Computed values

| crystal | system | theory | r(Zr-N), leaving ligand, reactant geometry [Å] | Wiberg-Mayer bond order to the leaving group (total) | relaxed force constant of the bond that breaks [N/m] | net Bader charge on the leaving group in the reactant [e] | electronic bond dissociation energy without fragment relaxation [kJ/mol] |
|---|---|---|---|---|---|---|---|
| gas-phase reaction Zr(NH2)(NMe2)3 → Zr(NMe2)3 + NH2 | - | PBE0-D3(BJ) | 2.070 | 0.95 | 262 | -0.65 | 437 |
| gas-phase reaction ZrCl3(NHtBu) → ZrCl3 + NHtBu | - | PBE0-D3(BJ) | 1.980 | 1.17 | 343 | -0.46 | 428 |
| gas-phase reaction ZrCl3(hmds) → ZrCl3 + hmds | hmds: bis(trimethylsilyl)amido | PBE0-D3(BJ) | 1.989 | 1.11 | 309 | -0.48 | 499 |
| the gas-phase reaction Zr(OMe)4(NHMe2) → Zr(OMe)4 + HNMe2 | - | PBE0-D3(BJ) | 2.467 | 0.26 | 73 | 0.06 | 109 |